Computed values

| Compound | Space group | System | Theory | Result |
|---|---|---|---|---|
| wurtzite GaN | P63mc | interstitial Mo, charge +1, spin 1/2, about C3v symmetry, nucleus: Ga with 4 N at 1.93 to 1.96 Å, 3.85 Å from the atom with the most spin, mean of 3 alike | r2SCAN on HSE06 geometries | ⁶⁹Ga quadrupole coupling constant 6.63 MHz; Voronoi spin population of the atom 0.002 electrons |
| β-Ga$_{2}$O$_{3}$ | - | lithium-zinc pair ($\mathrm{Li_{i}}$–$\mathrm{Zn_{Ga}}$), charge +1, spin 1/2, on the Ga site with 4 O at a mean 1.84 Å, about C1 symmetry, nucleus: Ga with 6 O at 1.92 to 2.08 Å, 2.01 Å from the atom with the most spin | hybrid DFT (HSE06) | ⁶⁹Ga quadrupole coupling constant 11.4 MHz; asymmetry parameter of the electric-field-gradient (EFG) tensor 0.55; Voronoi spin population of the atom -0.005 electrons; local s-channel spin population (PAW-sphere projection) -0.003 electrons; p-orbital spin population in the atom's PAW sphere -0.005 electrons; N$_{d}$↑ − N$_{d}$↓ in the atom's PAW sphere 0.001 electrons |